First-principles data

DFT (r2SCAN) run on Nb3ReSe8 (Cm) (remark: doubtful: it includes the strain energy of another functional's geometry) finished: ΔHf = -0.9 eV atom⁻¹